First-principles data

crystal  space group  case  functional  remark  result
cubic SrTiO₃ (Pm-3m) with Sb at 6.25% of the Ti positions and a dopant density of 1.0 × 10²¹ /cm³  -  without spin-orbit coupling, periodic arrangement of neutral dopant atoms, undoped bulk r2SCAN cell dimensions  TASK on r2SCAN geometries  not checked against measurements; forms that distort the whole host were lower  dopant scattering potential for electrons (rms matrix element times cell volume, between states 0.80 Å⁻¹ apart and 0.09 eV from the band edge) 43 eV Å³
non-crystalline Ga-Zn oxide of metal composition Ga:Zn = 1:2  -  Zn atom (bonded to 4 O; 3.47 Å from the defect) at interstitial H (charge -1; as a hydroxyl; nearest metals Ga at 2.3 Å, Ga at 2.5 Å, Ga at 2.5 Å, Zn at 3.0 Å and Zn at 3.5 Å)  r2SCAN  such values missed their lab check; a learned potential made the glass; metals trap two of the electrons, and in HSE06 such forms are almost never as stable as charge +1  quadrupole coupling C_Q of ⁶⁷Zn 35.0 MHz; field-gradient asymmetry η 0.35
a single Cr adatom at a close-packed step of Au(100)  -  -  transition-state theory on PBEsol with r2SCAN+rVV10's prefactor  the same calculation in r2SCAN+rVV10 missed its lab check on barriers; the prefactor is assumed, and may be tenfold off  rate per path of descending the step by exchange (25 °C) 2.3e+06 s⁻¹; rate per path of descending the step by exchange (100 °C) 4.2e+07 s⁻¹; rate per path of descending the step by exchange (250 °C) 1.1e+09 s⁻¹; rate per path of descending the step by exchange (400 °C) 7e+09 s⁻¹
Ti₂AlC  #194  vacancy-mediated Zn diffusion, replacing aluminum, with an aluminum-site vacancy as its partner  PBEsol on r2SCAN geometries  not checked against measurements; activation energies built on it missed their lab check  migration barrier (within the (001) plane) 0.88 eV; top of the highest hop in which the guest moves (above the lowest guest-vacancy pair) 0.58 eV
tungsten carbide  #187  vacancy-mediated Pt diffusion, replacing tungsten, with a tungsten-site vacancy as its partner  optB86b-vdW on r2SCAN geometries  the same calculation in r2SCAN missed its lab check  activation energy of diffusion at a fixed vacancy concentration 3.16 eV
the reaction SiF2I2* → SiFI2* + F* on Ni/Si-terminated NiSi(010) (axes b < a < c)  -  -  r2SCAN+rVV10//rev-vdW-DF2  not checked against measurements  reaction energy (each species adsorbed separately) -1.39 eV
β-silicon carbide  -  Sc incorporated on the C sublattice (Sc_C), net charge +3, off-centre Sc in the optimised geometry, akin to an interstitial with an adjacent vacancy  PBEsol (partly with r2SCAN force constants) + T-matrix  not checked against measurements; the defect's scattering is probably a little low; a charged defect's resonance can depend on the cell's size; from a small supercell, whose images affect the defect strongly  lowest resonant phonon-scattering frequency (sharp or broad, from the scattering phase shifts) 2.3 THz
MgZnSe₂  #115  Re incorporated on the Zn sublattice (Re_Zn), chemically ordered alloy  HSE06  spin-orbit coupling matters here, and is left out; less sure for a partly filled d or f shell; a charge may not be stable; the host's gap may be too narrow  transition level above valence band (+3/+2) 0.16 eV; transition level below conduction band (+3/+2) 2.78 eV
amorphous SiO₂ with one OH group to six Si, containing one interstitial Rh atom  -  ensemble mean over amorphous models, lowest-energy site in each  HSE06 on r2SCAN geometries  not checked against measurements; the glass is a bond-switching model; inside a band  transition level above valence band (+3/+2) -0.51 eV
reaction Ni(tmeda)Cl2(g) + 5/3 Al(CH3)3(g) → NiAl(s) + 2/3 AlCl3(g) + tmeda(g) + 5/2 C2H4(g) + 5/2 H2(g)  -  tmeda: tetramethylethylenediamine  ωB97M(2) with measured sublimation enthalpies and rev-vdW-DF2's formation energy of the solid  the same calculation in ωB97M-V missed its lab check  reaction enthalpy at 298 K 0.66 eV
WOF₄ adsorbed on Si-terminated tetragonal WSi₂(112) precovered with 3.2 N(CH₃)₂ per nm²  -  surface cell area 1.24 nm²  r2SCAN+rVV10//rev-vdW-DF2  the same calculation in rev-vdW-DF2 missed its lab check on clean surfaces  adsorption energy (negative if bound) -1.01 eV; change in adsorption energy from the clean surface (positive if weaker) -0.38 eV
amorphous In-Ga-Zn oxide (In:Ga:Zn = 2:1:1)  -  O atom (bonded to 3 In and 1 Zn; 3.78 Å from the defect) at an O vacancy holding one H (charge -1; as H on metal; the missing O was bonded to 2 In and 1 Ga; nearest metals In at 2.0 Å, In at 2.1 Å, Ga at 2.1 Å, Zn at 2.7 Å and Zn at 3.2 Å)  r2SCAN  not checked against measurements; a learned potential made the glass; it may ionize in a larger cell; metals trap two of the electrons, and in HSE06 such forms are almost never as stable as charge +1; without the cell's charged background, about 0.2 eV higher per unit of positive charge; with the core hole its sign may differ  initial-state O 1s binding-energy shift (relative to its element's mean in the defect-free film) -0.14 eV; initial-state O 1s binding-energy shift (relative to the same atom without the defect) -0.16 eV
gaseous ReO2  -  name: rhenium dioxide  binary-encounter-Bethe (BEB) theory on Hartree-Fock orbitals with an ωB97M-V threshold  not checked against measurements  total electron-impact ionization cross section at 10 eV 0.00360 Å²; total electron-impact ionization cross section at 12 eV 0.170 Å²
an O vacancy near the interface of Si4O5N2 on Si(001)  -  0.8 Å into the amorphous Si4O5N2 from interface 1, total charge 0, reaction: among the atoms of Si-Si + HF, a step that breaks F-H and forms Si-F and Si-H  HISS  one path at one site in one model; a more direct path may be much lower; an end point may not be fully relaxed; may include a change elsewhere in the stack; more than one step, with one saddle converged; not checked against measurements  energy of the transition state relative to the neutral site alone and HF in the gas 0.52 eV
cubic diamond (carbon)  -  Be–O defect pair (Be_C–O_C), spin-1/2 center with charge -1, near-Cs symmetry  DD-PBE0 on HSE06 geometries  -  net spin on all the Be atoms 0.00 electrons; net spin on all the C atoms 0.90 electrons; net spin on all the O atoms 0.10 electrons
AlH2(iPr-amd) adsorbed on Al-terminated θ-CuAl2(001)  -  iPr-amd: N,N'-diisopropylacetamidinate  detailed balance with unit sticking on rev-vdW-DF2  this method missed its lab check on binding energies  log10 of the desorption rate constant in s⁻¹ (200 °C) 1.8